HSE06@PBE gives an InGaP2(11-20) slab in P3m1, no. 156 (6.0 Å thick film) an ionization energy of 5.9 eV.
DFT-r2SCAN gives Th2FeReB8 in Amm2, no. 38 a magnetic moment per atom of 0.2 μB per atom.